- Mg2GeTe4 [I-42m]: hybrid DFT (HSE06) calculated band-gap energy 1.78 eV
- LaScAl2O6 [P4/mmm, #123], at 9 GPa: DFT (r2SCAN) volume strain ε_V -3.737 %
- MgFe2Pd9 [P4/mmm, #123]: DFT (PBEsol) calculated band-gap energy 0.00 eV
- Y4AsSb2Se [Cmmm]: DFT (r2SCAN) ρ 5.727 g/cc, mean distance to the closest neighbouring atom 2.982 angstrom
- Zr2Ta2C3 [C2/m]: DFT (PBEsol) cell volume per atom 13.4 Å³ per atom
- BaSrY2O5 [P-1, #2]: DFT (r2SCAN) cell volume per atom 16.7 Å³ per atom
- GeH3BCl5NSi [P21/m]: rVV10 (remark: without LO-TO splitting) highest optical phonon frequency at Γ 2166 cm^-1
- inverse spinel magnesium orthotitanate [Imma, #74], +3% biaxial strain in the (010) plane, other dimensions held: DFT (PBEsol) m_e* 1.36 m_0
- AgPtAu6 [I4/mmm, #139], +2.25% biaxial strain in the (110) plane: DFT (PBEsol) cell volume per atom 17.2 Å³ per atom
- CaPt2Au4 [I4/mmm, #139], -1.2% uniaxial strain along [110]: r2SCAN+SOC D(E) averaged from about 0.2 eV below to about 0.2 eV above E_F 0.401 states/eV per atom
- PtPdFe3 [I4mm]: MACE-MPA-0 (machine-learned potential) heat of formation -0.09 eV/atom
- La2Zn5Sn3 [P-4m2, #115]: DFT (LDA) (remark: doubtful: it includes the strain energy of another functional's geometry) heat of formation -0.30 eV/atom